Calculated properties

RbKPdCl4 (Pmmm)
functional: vdW-DF2
effective mass of electrons: 1.06 mₑ

AsMg2PRb2 (P4mm)
functional: r²SCAN
effective mass of electrons: 0.19 mₑ

In2MgS2SeTe (P1)
functional: GGA-PBEsol
effective mass of electrons: 0.17 mₑ

ordered AlP0.8Sb0.2 (I-4)
functional: r²SCAN
remark: doubtful
effective mass of electrons: 0.32 mₑ

BrScTe (C2/m)
functional: rVV10
effective mass of electrons: 1.12 mₑ

CdGeTeO6 (P312)
functional: MS0
effective mass of electrons: 0.27 mₑ

Ga4S3Se2Te (Cm)
functional: GGA-PBEsol
effective mass of electrons: 0.46 mₑ

BeCd2MgSe3Te (Cm)
functional: r2SCAN-L
effective mass of electrons: 0.17 mₑ